Crystal  Space group  System  Functional  Remark  E_surf [J m-2]
MgZnGa  P-6m2  (11-20) surface, 6.5 Å film  HSE  doubtful: it includes the strain energy of another functional's geometry  0.78
MoRuGe  P-6m2  (11-20) surface, 8.4 Å film  MACE-MPA-0 (machine-learned potential)  -  2.12
(0 1 0) BaSi₂ surface  C2/m  4.2 Å thick layer  r²SCAN  -  0.58
(11-20) BaSb₂Th surface  R-3m  4.6 Å thick layer  MACE-MPA-0 (machine-learned potential)  -  0.64
(1 1 0) InMgScZn surface  F-43m  12.0 Å thick layer  HISS  doubtful: it includes the strain energy of another functional's geometry  0.93
(11-20) N₂YZr surface  R-3m  13.2 Å thick layer  WC  doubtful: it includes the strain energy of another functional's geometry  2.61
(1 0 0) S₃Se₂Zn₅ surface  Imm2  7.7 Å thick layer  GGA-PBEsol  -  0.47
(1 0 0) Br₄Fr₅I surface  Immm  7.9 Å thick layer  GGA-PBEsol  -  0.17
Zr4FeGa  P4/mcc  (110) surface, 13.7 Å film  MACE-MPA-0 (machine-learned potential)  -  1.70
Co5InAl4  P4/mmm  (101) surface, 8.4 Å film  PET-OMat-S (machine-learned potential)  -  2.23
(1 0 0) CoNi₂Ta surface  I-4m2  5.4 Å thick layer  GGA-PBEsol  -  3.12
(11-20) C₄Ta₃Ti surface  R-3m  6.2 Å thick layer  HISS  doubtful: it includes the strain energy of another functional's geometry  3.98
(1 0 0) Au₂Cu₅Pd₄ surface  C2/m  6.4 Å thick layer  PET-OMat-S (machine-learned potential)  -  1.50
V2Pd3  Cmcm  (001) surface, 8.7 Å film  MS-B86bl  doubtful: it includes the strain energy of another functional's geometry  1.75
(0 1 0) Ba₂Cu₂Se₅Th surface  C2/m  8.4 Å thick layer  GGA-PBEsol  -  0.68
Ba2H3I  P-3m1  (11-20) surface, 4.4 Å film  r²SCAN  -  0.38